Simulation summary

Calculations on gaseous Si(SiH3)2 (name: bis(silyl)silicon) with binary-encounter-Bethe (BEB) theory on G0W0 levels//ωB97X-D3(BJ) (remark: not checked against measurements) yield a k$_{ion}$ (Maxwellian electrons, k$_{BT}$ = 2 eV) of 7.4e-16 m³/s, a k$_{ion}$ (Maxwellian electrons, k$_{BT}$ = 3 eV) of 5.1e-15 m³/s, a k$_{ion}$ (Maxwellian electrons, k$_{BT}$ = 5 eV) of 2.8e-14 m³/s and a k$_{ion}$ (Maxwellian electrons, k$_{BT}$ = 10 eV) of 1.2e-13 m³/s.
Calculations on gaseous IrOBr2 (name: dibromooxoiridium) with binary-encounter-Bethe (BEB) theory on G0W0 levels//ωB97X-D3(BJ) (remark: not checked against measurements) yield a k$_{ion}$ (Maxwellian electrons, k$_{BT}$ = 2 eV) of 4.5e-16 m³/s, a k$_{ion}$ (Maxwellian electrons, k$_{BT}$ = 3 eV) of 3.7e-15 m³/s, a k$_{ion}$ (Maxwellian electrons, k$_{BT}$ = 5 eV) of 2.3e-14 m³/s and a k$_{ion}$ (Maxwellian electrons, k$_{BT}$ = 10 eV) of 1.2e-13 m³/s.
With binary-encounter-Bethe (BEB) theory on G0W0 levels//ωB97X-D3(BJ), we obtain for gaseous CuCl(vtms) (name: chloro(vinyltrimethylsilane)copper) (remark: not checked against measurements) a k$_{ion}$ (Maxwellian electrons, k$_{BT}$ = 2 eV) of 4.8e-16 m³/s, a k$_{ion}$ (Maxwellian electrons, k$_{BT}$ = 3 eV) of 4e-15 m³/s, a k$_{ion}$ (Maxwellian electrons, k$_{BT}$ = 5 eV) of 2.7e-14 m³/s and a k$_{ion}$ (Maxwellian electrons, k$_{BT}$ = 10 eV) of 1.5e-13 m³/s.
Calculations on gaseous La(NH2) (name: amidolanthanum) with binary-encounter-Bethe (BEB) theory on G0W0 levels//ωB97X-D3(BJ) (remark: not checked against measurements) yield a k$_{ion}$ (Maxwellian electrons, k$_{BT}$ = 2 eV) of 6.6e-15 m³/s, a k$_{ion}$ (Maxwellian electrons, k$_{BT}$ = 3 eV) of 2.1e-14 m³/s, a k$_{ion}$ (Maxwellian electrons, k$_{BT}$ = 5 eV) of 6.1e-14 m³/s and a k$_{ion}$ (Maxwellian electrons, k$_{BT}$ = 10 eV) of 1.6e-13 m³/s.
Calculations on gaseous Pd(OH)2 (name: dihydroxopalladium) with binary-encounter-Bethe (BEB) theory on G0W0 levels//ωB97X-D3(BJ) (remark: not checked against measurements) yield a k$_{ion}$ (Maxwellian electrons, k$_{BT}$ = 2 eV) of 2.4e-16 m³/s, a k$_{ion}$ (Maxwellian electrons, k$_{BT}$ = 3 eV) of 2e-15 m³/s, a k$_{ion}$ (Maxwellian electrons, k$_{BT}$ = 5 eV) of 1.3e-14 m³/s and a k$_{ion}$ (Maxwellian electrons, k$_{BT}$ = 10 eV) of 6.9e-14 m³/s.
Calculations on gaseous Mo(allyl)2 (name: bis(allyl)molybdenum) with binary-encounter-Bethe (BEB) theory on G0W0 levels//ωB97X-D3(BJ) (remark: not checked against measurements; a ground state's spin is unsure) yield a k$_{ion}$ (Maxwellian electrons, k$_{BT}$ = 2 eV) of 2.2e-15 m³/s, a k$_{ion}$ (Maxwellian electrons, k$_{BT}$ = 3 eV) of 1.1e-14 m³/s, a k$_{ion}$ (Maxwellian electrons, k$_{BT}$ = 5 eV) of 5.2e-14 m³/s and a k$_{ion}$ (Maxwellian electrons, k$_{BT}$ = 10 eV) of 2.1e-13 m³/s.
Calculations on gaseous YH2 (name: yttrium dihydride) with binary-encounter-Bethe (BEB) theory on G0W0 levels//ωB97X-D3(BJ) (remark: not checked against measurements) yield a k$_{ion}$ (Maxwellian electrons, k$_{BT}$ = 2 eV) of 1.6e-15 m³/s, a k$_{ion}$ (Maxwellian electrons, k$_{BT}$ = 3 eV) of 6.9e-15 m³/s, a k$_{ion}$ (Maxwellian electrons, k$_{BT}$ = 5 eV) of 2.6e-14 m³/s and a k$_{ion}$ (Maxwellian electrons, k$_{BT}$ = 10 eV) of 8.6e-14 m³/s.
With binary-encounter-Bethe (BEB) theory on G0W0 levels//ωB97X-D3(BJ), we obtain for gaseous GeH2(OH)2 (name: dihydroxygermane) (remark: not checked against measurements) a k$_{ion}$ (Maxwellian electrons, k$_{BT}$ = 2 eV) of 9.4e-17 m³/s, a k$_{ion}$ (Maxwellian electrons, k$_{BT}$ = 3 eV) of 1e-15 m³/s, a k$_{ion}$ (Maxwellian electrons, k$_{BT}$ = 5 eV) of 8.1e-15 m³/s and a k$_{ion}$ (Maxwellian electrons, k$_{BT}$ = 10 eV) of 4.8e-14 m³/s.